formula & space group & case & functional & remark & result \\
\hline
Mg$_2$SnSiAs$_4$ & I$\bar{4}$ & at the lattice parameters of Cd$_2$SnSiAs$_4$ & r²SCAN & - & mean nearest-neighbour (NN) spacing 2.476 Å; mean Mg-site bond distance (CN = 4) 2.644 Å \\
Mn$_2$InP$_2$ & Cmmm & at the lattice parameters of Mn$_2$InB$_2$ & GGA-PBEsol & - & mean nearest-neighbour (NN) spacing 2.186 Å; mean P-site bond distance (CN = 2) 2.066 Å \\
rhombohedral RuLaBa$_{2}$O$_{6}$ & R-3 & +2% [0001] uniaxial strain, lateral dimensions fixed & HSE & not the ground state & mean nearest-neighbour (NN) spacing 2.164 Å; minimum first-shell distance around La 2.366 Å; d$_{max}$ from La to its first coordination shell 2.366 Å \\
InAl$_4$P$_4$Sb & R3m & at the lattice parameters of InAl$_4$P$_4$As & r²SCAN & - & mean nearest-neighbour (NN) spacing 2.376 Å; mean Sb-site bond distance (CN = 4) 2.546 Å \\
CuAuSn & I4/mmm & +1.5% equibiaxial strain in (001), other strain components zero & r²SCAN & - & mean nearest-neighbour (NN) spacing 2.704 Å; minimum first-shell distance around Cu 2.669 Å; d$_{max}$ from Cu to its first coordination shell 2.957 Å \\
Heusler ScPd$_2$Sn & - & under uniaxial strain of +3% in the [001] direction, other dimensions fixed & r²SCAN & - & mean nearest-neighbour (NN) spacing 2.860 Å; minimum first-shell distance around Sn 2.860 Å; d$_{max}$ from Sn to its first coordination shell 2.860 Å \\
sinoite (disilicon dinitride oxide) & - & +4.5% equibiaxial strain in (001), other strain components zero & r²SCAN & - & mean nearest-neighbour (NN) spacing 1.697 Å; minimum first-shell distance around Si 1.665 Å; d$_{max}$ from Si to its first coordination shell 1.778 Å \\
Ruddlesden–Popper Sr$_3$Ti$_2$O$_7$ & - & +1.6% equibiaxial strain in (001), other strain components zero & r²SCAN & - & mean nearest-neighbour (NN) spacing 2.125 Å; minimum first-shell distance around Ti 1.944 Å; d$_{max}$ from Ti to its first coordination shell 1.985 Å \\
gallium bismuthide & P4/nmm & at the lattice parameters of InBi & GGA-PBEsol & - & mean nearest-neighbour (NN) spacing 3.018 Å; mean Ga-site bond distance (CN = 12) 3.479 Å \\
SrMg$_2$Se$_3$ & Immm & at the lattice parameters of CaMg$_2$Se$_3$ & r²SCAN & - & mean nearest-neighbour (NN) spacing 2.708 Å; mean Sr-site bond distance (CN = 6) 2.934 Å \\
AgAuCuSbTe$_4$ & P222 & at the lattice parameters of AgAuCuVTe$_4$ & r²SCAN & - & mean nearest-neighbour (NN) spacing 2.765 Å; mean Sb-site bond distance (CN = 10) 3.056 Å \\
B1 magnesium telluride & - & +4.5% equibiaxial strain in (111), other strain components zero & r²SCAN & - & mean nearest-neighbour (NN) spacing 3.062 Å; minimum first-shell distance around Mg 3.062 Å; d$_{max}$ from Mg to its first coordination shell 3.062 Å \\
ZrNiSi2 & P4/nmm & on the lattice of TiNiSi2 & r²SCAN & - & mean nearest-neighbour (NN) spacing 2.421 Å; mean Zr-site bond distance (CN = 12) 2.702 Å \\
stibnite-type bismuth trisulfide & - & under +2.4% shear between [010] and [100] & HSE06+D3 & - & mean nearest-neighbour (NN) spacing 2.626 Å; minimum first-shell distance around S 2.585 Å; d$_{max}$ from S to its first coordination shell 3.033 Å \\
FrAu$_3$S$_2$ & P$\bar{3}$m1 & at the lattice parameters of FrAg$_3$S$_2$ & r²SCAN & - & mean nearest-neighbour (NN) spacing 2.585 Å; mean Au-site bond distance (CN = 2) 2.347 Å \\
MgPb$_3$Sn$_2$Se$_6$ & P3m1 & under +5.4% shear between [11$\bar{2}$0] and [1$\bar{1}$00] & r²SCAN & doubtful: the cells may differ in a second way, such as a distortion that only some of them made, so their differences needn't come from the stated change & mean nearest-neighbour (NN) spacing 2.882 Å; d$_{max}$ from Mg to its first coordination shell 3.149 Å \\
NiPd4Al5 & P4/mmm & on the lattice of NiCu4Al5 & r²SCAN & - & mean nearest-neighbour (NN) spacing 2.531 Å; average Pd-site bond length (first coordination sphere) 2.663 Å \\
KLaSe$_2$ & R$\bar{3}$m & at the lattice parameters of RbLaSe$_2$ & GGA-PBEsol & - & mean nearest-neighbour (NN) spacing 3.122 Å; mean K-site bond distance (CN = 6) 3.429 Å \\
AlB$_3$N$_4$ & P$\bar{4}$3m & under uniaxial strain of +3% in the [111] direction, other dimensions fixed & r²SCAN & - & mean nearest-neighbour (NN) spacing 1.642 Å; minimum first-shell distance around N 1.620 Å; d$_{max}$ from N to its first coordination shell 1.804 Å \\
CdZn5S4Se2 & P3m1 & +1.12% shear strain between [11-20] and [1-100] & HSE & - & mean nearest-neighbour (NN) spacing 2.390 Å; minimum first-shell distance around Cd 2.529 Å; d$_{max}$ from Cd to its first coordination shell 2.574 Å \\
CdGa$_3$ & P4/mmm & at the lattice parameters of MgGa$_3$ & r²SCAN & - & mean nearest-neighbour (NN) spacing 2.922 Å; mean Cd-site bond distance (CN = 12) 2.926 Å \\
alpha-cristobalite GeO2 & P41212 & -1.5% biaxial strain in the (100) plane, other dimensions held & r²SCAN & - & mean nearest-neighbour (NN) spacing 1.744 Å; minimum first-shell distance around Ge 1.744 Å; d$_{max}$ from Ge to its first coordination shell 1.745 Å \\
SrAl4O7 & C2/c & +2% uniaxial strain along [010], other dimensions held & r²SCAN & - & mean nearest-neighbour (NN) spacing 1.820 Å; minimum first-shell distance around Al 1.735 Å; d$_{max}$ from Al to its first coordination shell 1.814 Å \\
hcp elemental silver & P6$_3$/mmc & under +2.25% shear between [11$\bar{2}$0] and [0001] & r²SCAN & - & mean nearest-neighbour (NN) spacing 2.886 Å; minimum first-shell distance around Ag 2.886 Å; d$_{max}$ from Ag to its first coordination shell 2.948 Å \\
TiTe & Pnma & on the lattice of ZrTe & GGA-PBEsol & - & mean nearest-neighbour (NN) spacing 2.782 Å; mean Ti-site bond distance (CN = 8) 2.983 Å \\
ScY2Ga2N5 & R3m & on the lattice of ScIn2Ga2N5 & HSE & - & mean nearest-neighbour (NN) spacing 2.014 Å; mean Y-site bond distance (CN = 4) 2.163 Å \\
AuAg2 & C2/m & -2.25% biaxial strain in the (001) plane, other dimensions held & r²SCAN & - & mean nearest-neighbour (NN) spacing 2.812 Å; minimum first-shell distance around Ag 2.812 Å; d$_{max}$ from Ag to its first coordination shell 2.900 Å \\
SrMgCuSi$_2$ & I$\bar{4}$m2 & at the lattice parameters of SrMgAuSi$_2$ & r²SCAN & - & mean nearest-neighbour (NN) spacing 2.683 Å; mean Cu-site bond distance (CN = 4) 2.643 Å \\
VInPF$_6$ & P3 & - & r²SCAN & doubtful: two programs disagree under PBEsol & mean nearest-neighbour (NN) spacing 1.850 Å; unit-cell parameter a 5.767 Å; unit-cell edge length c 6.531 Å; mean P-site bond distance (CN = 3) 1.626 Å \\
fluorite-type PtIn$_2$ & - & under +1.5% shear between [110] and [001] & r²SCAN & - & mean nearest-neighbour (NN) spacing 2.766 Å; minimum first-shell distance around Pt 2.766 Å; d$_{max}$ from Pt to its first coordination shell 2.783 Å \\
SmIrPt & Imma & on the lattice of LaIrPt & GGA-PBEsol & - & mean nearest-neighbour (NN) spacing 2.865 Å; mean Sm-site bond distance (CN = 16) 3.221 Å \\
La$_3$Ag & P4/mmm & at the lattice parameters of La$_3$Cu & r²SCAN & - & mean nearest-neighbour (NN) spacing 3.358 Å; mean Ag-site bond distance (CN = 8) 3.264 Å \\